According to r2SCAN, an ordered alloy with Ta substituting for 1 of 16 Mo atoms in Mo (space group Im-3m) (uncharged Mo15Ta ordered cell, symmetry Pm-3m, pulled along [100] under uniaxial stress) has a volume change at 1% tensile strain of 0.5 %, a volume change at 2.5% tensile strain of 1.2 %, a volume change at 5% tensile strain of 2.4 %, a volume change at 7.5% tensile strain of 3.7 %, a volume change at 10% tensile strain of 4.7 % and a volume change at 12.5% tensile strain of 5.4 %.